Computed values

[DFT (PBEsol)] Cu2CdSiSe2Te2 (C2): m_h* (harmonic average over directions) = 0.132 m₀
[r²SCAN+D3(BJ)] LuSbO4 (I41/a): static ε_r = 34
[SCAN+rVV10] LaPdIn (P-6m2): formation energy = -0.8 eV/atom
[PET-OMat-S (machine-learned potential)] BaSrMg2In6 (C222), -1.5% biaxial strain in the (001) plane: E_strained − E_unstrained = 2.845 meV per atom, direction-averaged in-plane stress σ_ip (positive for tension) = -1.055 GPa